Calculated properties

| Compound | Case | Functional | Remark | Result |
|---|---|---|---|---|
| free-standing (001) slab of polar orthorhombic (Pca21) Hf0.5Zr0.5O2 with 6 cation layers | polar axis ∥ c, Hf–Zr alternating planes, 1×2 cell, 2(OH⁻ on +P face + H⁺ on −P face), 1 Be on Hf and 1 V_O per 53 Å² cell, dopants at the +P surface, in its outermost cation layer | one-shot HSE06 on r²SCAN+rVV10 orbitals and geometries | not checked against measurements; includes a lasting rearrangement of the host; sensitive to the arrangement of H; the k-mesh can miss a band edge | ionisation energy EI on the P+ side 7.59 eV; ionization energy (IE) at the face with negative polarization charge 6.45 eV; electron affinity (EA) on the face with positive polarisation charge 2.45 eV; electron affinity of the negative polar surface 1.32 eV; calculated VBM–CBM gap (counting any surface states) 5.13 eV |
| freestanding HfO2 membrane with (001) faces and 6 cation layers, derived from the antipolar orthorhombic Pbca polymorph | indexed using lattice constants 10.0 × 5.2 × 5.0 Å, uncoated, 1 V_O and 2 Hf-site Al per lateral cell of 52 Å², dopants confined to the outermost cation plane | r²SCAN+rVV10 | not checked against measurements; the k-mesh can miss a band edge | ionisation energy I for the face near the dopant sites 6.21 eV; E_vac − E_VBM at the far surface 7.09 eV; depth of the conduction band minimum below the vacuum level of the face near the dopants 2.33 eV; electron affinity χ on the far side of the film 3.21 eV; calculated VBM–CBM gap (counting any surface states) 3.88 eV |
| free-standing (100) slab of polar orthorhombic (Pca21) HfO2 with 6 cation layers | polarization axis c, 1×2 in-plane supercell, no surface passivation, 2 Hf replaced by Dy plus 1 O vacancy per 51 Å², substitution in the cation layer nearest the surface | one-shot HSE06 on r²SCAN+rVV10 orbitals and geometries | not checked against measurements; the doped film is only metastable; the k-mesh can miss a band edge; 4f levels left out | ionisation energy I for the face near the dopant sites 7.39 eV; E_vac − E_VBM at the far surface 8.44 eV; depth of the conduction band minimum below the vacuum level of the face near the dopants 2.63 eV; electron affinity χ on the far side of the film 3.68 eV; calculated VBM–CBM gap (counting any surface states) 4.76 eV |
| (110) slab in vacuum with 4 cation layers cleaved from bulk α-PbO2-type GeO2 (space group Pbcn) | indexing cell 4.3 Å × 5.3 Å × 4.8 Å, HF uptake of 2 per 33 Å² per side | one-shot HSE06 on r²SCAN+rVV10 orbitals and geometries | not checked against measurements; sensitive to the arrangement of H; the k-mesh can miss a band edge | IP (average of both sides) 9.61 eV; average electron affinity (EA) of the top and bottom surfaces 5.07 eV; calculated VBM–CBM gap (counting any surface states) 4.54 eV |
| a free-standing (001) film of 6 cation layers cut from monoclinic (P21/c) Hf0.5Zr0.5O2 | Hf and Zr in alternate planes, with 3 H2O taken up on each face per 27 Å² cell | one-shot HSE06 on r²SCAN+rVV10 orbitals and geometries | this method missed its lab check; some molecules are loosely bound and turn easily; sensitive to the arrangement of H; the k-mesh can miss a band edge | IE from the bulk valence band edge (higher-E_vac face) 7.85 eV |
| unsupported (001) nanosheet comprising 6 cationic layers of m-Hf0.5Zr0.5O2 (P21/c) | Hf/Zr alternating planes, 2×1 cell, bare surfaces, 2 Gd_Hf and 1 V_O per 53 Å² cell, dopants in the central layers | one-shot HSE06 on r²SCAN+rVV10 orbitals and geometries | not checked against measurements; the k-mesh can miss a band edge; 4f levels left out | ionization energy of the face with the higher pre-doping vacuum level 8.00 eV; ionisation energy at the face with the lower vacuum level before doping 8.13 eV; EA, face with the higher undoped vacuum level 3.50 eV; electron affinity at the face with the lower pre-doping vacuum level 3.64 eV; calculated VBM–CBM gap (counting any surface states) 4.49 eV |
| freestanding (0001)-oriented film of wurtzite ZnO (P63mc, 7 cation layers thick) | 2×2 cell, with 2 × (OH⁻ added on the positive face and H⁺ added on the negative face), doped with 1 In for Zn and 1 N for O per 36 Å² cell, dopants in the outermost cation layer at the polarization's positive face | r²SCAN+rVV10 | not checked against measurements; sensitive to the arrangement of H; the k-mesh can miss a band edge | ionisation energy EI on the P+ side 5.40 eV; ionization energy (IE) at the face with negative polarization charge 4.45 eV; electron affinity (EA) on the face with positive polarisation charge 4.38 eV; electron affinity of the negative polar surface 3.43 eV; calculated VBM–CBM gap (counting any surface states) 1.02 eV |
| freestanding polar orthorhombic (Pmn2_1) HfO2 (010) slab with 6 cation layers | indexing cell 3.4 Å × 5.1 Å × 3.8 Å, H2O uptake of 2 per 26 Å² per side | one-shot HSE06 on r²SCAN+rVV10 orbitals and geometries | not checked against measurements; sensitive to the arrangement of H; the k-mesh can miss a band edge | IP (average of both sides) 7.25 eV; average electron affinity (EA) of the top and bottom surfaces 1.17 eV; calculated VBM–CBM gap (counting any surface states) 6.09 eV |
| isolated (0001)-oriented La2O3 film with 4 cation layers, taken from the hexagonal P-3m1 structure | 2×2, 1 × (3 O → 2 N) exchanges per face per 53 Å² cell, cell for indices 3.9 × 3.9 × 6.1 Å | HSE06 on r²SCAN+rVV10 geometries | this method missed its lab check; the k-mesh can miss a band edge | bulk-referenced ionization potential (average of the two surfaces) 5.94 eV |
| substrate-free brookite-type TiO2 film ((111) orientation, 4 cation layers) | indexing cell 9.2 Å × 5.4 Å × 5.1 Å, H2O uptake of 4 per 74 Å² per side | one-shot HSE06 on r²SCAN+rVV10 orbitals and geometries | this method missed its lab check; sensitive to the arrangement of H; the k-mesh can miss a band edge | bulk-referenced ionization potential (average of the two surfaces) 7.37 eV |
| unsupported 8-cation-layer ZrO2 (100) slab cleaved from the tetragonal P42/nmc phase | Miller indices based on a 3.6 × 3.6 × 5.2 Å unit cell, each surface carrying 3 extra O in peroxide form per 37 Å² cell | r²SCAN+rVV10 | not checked against measurements; it may have no barrier to the lower form; only metastable; the k-mesh can miss a band edge | ionisation energy I measured to the upper of the slab's two vacuum levels 7.56 eV; IE (lower-E_vac face) 7.17 eV; electron affinity (EA) at the higher-vacuum-level face 4.56 eV; EA (lower-vacuum-level face) 4.16 eV; calculated VBM–CBM gap (counting any surface states) 3.00 eV |
| unsupported (001) nanosheet comprising 6 cationic layers of m-ZrO2 (P21/c) | dopants in the second cation layer: 1 Zn for Zr and 1 O vacancy in a bare 2×1 cell of 54 Å² | r²SCAN+rVV10 | not checked against measurements; the k-mesh can miss a band edge | ionisation energy I for the face near the dopant sites 8.01 eV; E_vac − E_VBM at the far surface 8.11 eV; depth of the conduction band minimum below the vacuum level of the face near the dopants 3.69 eV; electron affinity χ on the far side of the film 3.80 eV; calculated VBM–CBM gap (counting any surface states) 4.31 eV |
| isolated TiO2(101) slab of 6 cation layers cleaved from bulk anatase (I41/amd) | p(2×1), clean surfaces, 1 substitutional Ba at Ti sites with 1 O vacancy per 39 Å² cell, dopants in the middle of the film | r²SCAN+rVV10 | not checked against measurements; the k-mesh can miss a band edge | ionisation energy I measured to the upper of the slab's two vacuum levels 7.73 eV; IE (lower-E_vac face) 7.31 eV; electron affinity (EA) at the higher-vacuum-level face 5.34 eV; EA (lower-vacuum-level face) 4.92 eV; calculated VBM–CBM gap (counting any surface states) 2.39 eV |
| a free-standing (001) film of 6 cation layers cut from θ (C2/m) Al2O3 | indexed on a 11.8 × 2.9 × 5.6 Å cell, in-plane lattice relaxed, with areas as cut, bare | one-shot HSE06 on r²SCAN+rVV10 orbitals and geometries | this method missed its lab check; the k-mesh can miss a band edge | bulk-referenced ionization potential (average of the two surfaces) 11.04 eV |
| a free-standing (100) film of 6 cation layers cut from polar orthorhombic (Pca21) HfO2 | polar axis c, 1×2 cell, bare, doped with 1 Nb for Hf and 1 N for O per 51 Å² cell, dopants in the outermost cation layer | one-shot HSE06 on r²SCAN+rVV10 orbitals and geometries | not checked against measurements; the doped film is only metastable; the k-mesh can miss a band edge | ionisation energy I for the face near the dopant sites 8.08 eV; E_vac − E_VBM at the far surface 8.36 eV; depth of the conduction band minimum below the vacuum level of the face near the dopants 3.26 eV; electron affinity χ on the far side of the film 3.54 eV; calculated VBM–CBM gap (counting any surface states) 4.82 eV |
| (100)-oriented freestanding β-Ga2O3 (C2/m) film 6 cation layers thick | p(2×1), bare surfaces, 1 Sc_Ga per 35 Å² cell in the first subsurface cation layer, hkl on a = 12.2, b = 3.0, c = 5.8 Å | r²SCAN+rVV10 | not checked against measurements; the k-mesh can miss a band edge | ionisation energy I for the face near the dopant sites 7.18 eV; E_vac − E_VBM at the far surface 7.35 eV; depth of the conduction band minimum below the vacuum level of the face near the dopants 4.26 eV; electron affinity χ on the far side of the film 4.43 eV; calculated VBM–CBM gap (counting any surface states) 2.92 eV |
| a free-standing (101) film of 6 cation layers cut from tetragonal (P42/nmc) Hf0.5Zr0.5O2 | indexed on a 3.6 × 3.6 × 5.2 Å cell, Hf and Zr in alternate planes, 1×2 cell, bare, doped with 2 Y for Hf and 1 O vacancy per 90 Å² cell, dopants in the middle layers | one-shot HSE06 on r²SCAN+rVV10 orbitals and geometries | not checked against measurements; the k-mesh can miss a band edge | ionization energy of the face with the higher pre-doping vacuum level 7.91 eV; ionisation energy at the face with the lower vacuum level before doping 7.82 eV; EA, face with the higher undoped vacuum level 2.36 eV; electron affinity at the face with the lower pre-doping vacuum level 2.27 eV; calculated VBM–CBM gap (counting any surface states) 5.55 eV |
| isolated TiO2(101) slab of 6 cation layers cleaved from bulk anatase (I41/amd) | 1 Y_Ti and 1 H_i in a bare 2×1 cell of 39 Å², dopants in the first subsurface cation layer | one-shot HSE06 on r²SCAN+rVV10 orbitals and geometries | not checked against measurements; the k-mesh can miss a band edge | ionisation energy I for the face near the dopant sites 8.15 eV; E_vac − E_VBM at the far surface 8.38 eV |
| unsupported (-111) nanosheet comprising 6 cationic layers of m-ZrO2 (P21/c) | H2O coverage of 2 per face, 2 Al in place of Zr and 1 missing O per 44 Å² cell, dopants in the second cation plane from the surface | one-shot HSE06 on r²SCAN+rVV10 orbitals and geometries | not checked against measurements; sensitive to the arrangement of H; the k-mesh can miss a band edge | ionisation energy I for the face near the dopant sites 6.92 eV; E_vac − E_VBM at the far surface 7.24 eV; depth of the conduction band minimum below the vacuum level of the face near the dopants 1.52 eV; electron affinity χ on the far side of the film 1.84 eV; calculated VBM–CBM gap (counting any surface states) 5.40 eV |
| freestanding ZrO2 membrane with (001) faces and 6 cation layers, derived from the antipolar orthorhombic Pbca polymorph | indices based on a 10.1 × 5.3 × 5.1 Å cell, adsorbate-free, 1 Si on the Zr sublattice per 53 Å² cell, dopants at surface cation sites | r²SCAN+rVV10 | not checked against measurements; the k-mesh can miss a band edge | ionisation energy I for the face near the dopant sites 7.26 eV; E_vac − E_VBM at the far surface 6.97 eV; depth of the conduction band minimum below the vacuum level of the face near the dopants 3.39 eV; electron affinity χ on the far side of the film 3.10 eV; calculated VBM–CBM gap (counting any surface states) 3.87 eV |
| free-standing (100) slab of polar orthorhombic (Pca21) HfO2 with 6 cation layers | P ∥ c, bare 1×2 slab cell, 1 Ta-for-Hf and 1 N-for-O substitutions per 51 Å², dopants in the top cation layer | one-shot HSE06 on r²SCAN+rVV10 orbitals and geometries | not checked against measurements; the k-mesh can miss a band edge | ionisation energy I for the face near the dopant sites 8.08 eV; E_vac − E_VBM at the far surface 8.34 eV; depth of the conduction band minimum below the vacuum level of the face near the dopants 3.11 eV; electron affinity χ on the far side of the film 3.37 eV; calculated VBM–CBM gap (counting any surface states) 4.97 eV |
| free-standing (001) slab of polar orthorhombic (Pca21) ZrO2 with 6 cation layers | polarization axis c, 1×2 in-plane supercell with 2 H⁺ bound to the negatively poled face and 2 OH⁻ to the positively poled face, 1 Ce replacing Zr per 53 Å² in the latter's outermost cation layer | r²SCAN+rVV10 | not checked against measurements; sensitive to the arrangement of H; the k-mesh can miss a band edge | ionisation energy EI on the P+ side 6.77 eV; ionization energy (IE) at the face with negative polarization charge 5.85 eV; electron affinity (EA) on the face with positive polarisation charge 4.83 eV; electron affinity of the negative polar surface 3.91 eV; calculated VBM–CBM gap (counting any surface states) 1.94 eV |
| free-standing (010) slab of polar orthorhombic (Pca21) Hf0.5Zr0.5O2 with 6 cation layers | polar c axis, Hf/Zr ordered in alternate planes, 2 × 1 lateral cell, clean slab, 2 substitutional La at Hf sites with 1 vacant O site per 53 Å² cell, dopants in the middle of the slab | r²SCAN+rVV10 | not checked against measurements; the doped film is only metastable; the k-mesh can miss a band edge | ionisation energy I measured to the upper of the slab's two vacuum levels 8.08 eV; IE (lower-E_vac face) 7.41 eV; electron affinity (EA) at the higher-vacuum-level face 4.84 eV; EA (lower-vacuum-level face) 4.16 eV; calculated VBM–CBM gap (counting any surface states) 3.25 eV |
| free-standing (111) slab of polar orthorhombic (Pca21) ZrO2 with 6 cation layers | polar axis c, 1 × (OH⁻ on +P face, H⁺ on −P face) per 46 Å² cell, 2 La on Zr sites and 1 O vacancy per cell, dopants in the outermost cation plane on the negative side | r²SCAN+rVV10 | not checked against measurements; includes a lasting rearrangement of the host; sensitive to the arrangement of H; the k-mesh can miss a band edge | ionisation energy EI on the P+ side 6.53 eV; ionization energy (IE) at the face with negative polarization charge 5.50 eV; electron affinity (EA) on the face with positive polarisation charge 2.52 eV; electron affinity of the negative polar surface 1.49 eV; calculated VBM–CBM gap (counting any surface states) 4.01 eV |